gas-phase dissociative ionization e⁻ + AlCl3(SMe2) → AlCl2(SMe2) + Cl⁺ + 2 e⁻ by PBE0-D3(BJ)//ωB97X-D3(BJ) (remark: not checked against measurements) -> thermochemical threshold E_th(0 K) 18.10 eV